Computed values

Al8SbAs7 (F-43m), Pd on Al's site, an ordered alloy, on the 16e site with 3 As + 1 Sb neighbours at a mean 2.49 Å
functional: DD-RSH-CAM
distance from the Pd atom to its nearest neighbour, As (charge +1): 2.42 Å
displacement of the Pd atom from the lattice site (charge +1): 0.24 Å
distance from the Pd atom to its nearest neighbour, As (charge 0): 2.44 Å
displacement of the Pd atom from the lattice site (charge 0): 0.22 Å
distance from the Pd atom to its nearest neighbour, As (charge -1): 2.43 Å
displacement of the Pd atom from the lattice site (charge -1): 0.25 Å